Simulation summary

| Compound | Space group | System | measured | Functional | Remark | Result |
|---|---|---|---|---|---|---|
| ordered Sn0.5Si0.5O2 | Cmmm | under biaxial strain of +2% in the (001) plane, other dimensions fixed | - | PBEsol+D3(BJ) | - | computed energy gap 1.65 eV |
| Ti4AlN5 | R-3m | - | - | SevenNet-l3i5 (machine-learned potential) | - | bulk modulus B 284 GPa |
| SrPbSiGeO6 | Pmmm | - | - | PBE+D3 | - | computed direct band gap 1.107 eV |
| Ru7Rh2Pt5 | P3m1 | (10-10) in-plane biaxial strain of +0.8% | - | r²SCAN | - | density of electronic states g(E) within roughly 0.4 eV on either side of the Fermi level 1.169 states/eV per atom; energy relative to the unstrained structure 2.755 meV per atom; mean in-plane stress σ∥ (positive = tensile) 3.838 GPa |
| CaAgAs | P63/mmc | lattice fixed to that of CaAuAs | - | PBE | - | lowest zone-center optical phonon frequency (negative if imaginary) -32.43 cm-1 |
| TaGeC2 | P63mc | - | - | PBE | - | volume per atom 13.4 Å^3/atom |
| WMoS4 | P-6m2 | at 6 GPa | - | PBE+D3(BJ) | - | unit-cell parameter a 3.104 Å; unit cell dimension c 11.51 Å; theoretical density 7.056 g/cm3; mean nearest-neighbour (NN) spacing 2.385 Å; shortest W–neighbor distance in the first coordination shell 2.390 Å; largest W–ligand distance in the first coordination shell 2.390 Å |
| AlC2N | Pmm2 | - | - | PBEsol | - | density of electronic states g(E) within roughly 0.2 eV on either side of the Fermi level 0.096 states/eV per atom |
| rock-salt BaSe | Fm-3m | at 1 GPa | BaSe (NaCl type, Fm-3m) at ambient pressure: smallest direct gap = 3.66 eV (single crystal, 2 K, direct gap at X point) | GW (G₀W₀@LDA) | - | computed direct band gap 3.010 eV |
| Sc2BN3 | P-3m1 | - | - | PBE | - | volume per atom 9.5 Å^3/atom |
| cubic barium metatitanate | Pm-3m | uniaxial strain ∥ [110]: +1.5%, transverse dimensions constant | - | PET-OMAD-S+D3(BJ) (machine-learned potential) | - | energy relative to the unstrained structure 2.871 meV per atom; σ_uniaxial (tensile > 0) 4.890 GPa |
| InScO3 | R32 | - | - | PBEsol | - | bulk modulus B 171 GPa |
| indium metaphosphate | Cc | - | - | r²SCAN | - | shortest O–neighbor distance in the first coordination shell 1.477 Å; largest O–ligand distance in the first coordination shell 1.594 Å |
| Na2CoFeF6 | C2/m | - | - | PBEsol | doubtful: it includes the strain energy of another functional's geometry | formation energy per atom -2.16 eV atom⁻¹ |
| sulvanite-type copper vanadium telluride | P-43m | - | - | WC | - | volume per atom 24.2 Å^3/atom |
| plumbous chloride | - | sheet, uniaxial Δa/a0 = +0.5%, with a the shortest lattice vector | - | PBEsol | doubtful | in-plane lateral strain 0.041 % |